the reaction Ru(Me-amd)2(CO)2* → Ru(Me-amd)2(CO)* + CO* on Ru(0001) precovered with 4.4 C2H5 per nm² (1.59 nm² cell, Me-amd: N,N'-dimethylacetamidinate) was studied in harmonic transition-state theory on r²SCAN+rVV10//rev-vdW-DF2 (remark: the same calculation in rev-vdW-DF2 missed its lab check on clean surfaces' barriers; the layer rearranges into a higher form than its reference, and a lower one may exist; the barrier may be too high, as the path starts above the reactants' lowest state; the search may have missed a lower arrangement of the layer; may be too fast, as any rise to the separated fragments isn't counted), where its log10 k_fwd (s⁻¹) at 200 °C equals 6.6, its log10 k_fwd (s⁻¹) at 300 °C equals 7.7 and its log10 k_fwd (s⁻¹) at 400 °C equals 8.5.
Within harmonic transition-state theory on r²SCAN+rVV10//rev-vdW-DF2, the decomposition of surface-bound HCHO to surface-bound CH2 and O on Ir(111) with 2.9 coadsorbed PF3 per nm² (cell cross-section 1.03 nm^2) (remark: the same calculation in rev-vdW-DF2 missed its lab check on clean surfaces' barriers) is found to have a log10 k_fwd (s⁻¹) at 200 °C of 2.4, a log10 k_fwd (s⁻¹) at 300 °C of 4.3 and a log10 k_fwd (s⁻¹) at 400 °C of 5.7.
decomposition of surface-bound Rh(CF3C(O)CC(CF3)O) to adsorbed Rh and adsorbed CF3C(O)CC(CF3)O on rhodium (100) was studied in harmonic transition-state theory on optB88-vdW//rev-vdW-DF2 (remark: the same calculation in rev-vdW-DF2 missed its lab check on barriers; a bond is so stretched that an adsorbate may be little more than its pieces; a ligand is bound by another atom than usual), where its log10 k_fwd (s⁻¹) at 200 °C equals 5.4, its log10 k_fwd (s⁻¹) at 300 °C equals 6.7 and its log10 k_fwd (s⁻¹) at 400 °C equals 7.6.
the elementary step CH3OH* + I* ⟶ CH3O* + HI* on I-precovered Mo(110) at 5.3 I per nm² (cell cross-section 1.12 nm^2) was studied in harmonic transition-state theory on r²SCAN+rVV10//rev-vdW-DF2 (remark: the same calculation in rev-vdW-DF2 missed its lab check on clean surfaces' barriers; the layer rearranges into a higher form than its reference, and a lower one may exist), where its lg(kf/s⁻¹) at 200 °C, site-normalised, unit coverages equals -2.7, its lg(kf/s⁻¹) at 300 °C, site-normalised, unit coverages equals 0.0, its lg(kf/s⁻¹) at 400 °C, site-normalised, unit coverages equals 1.9 and its log10 of the reverse rate constant in s⁻¹ at 300 °C, per site at unit coverages equals 5.8.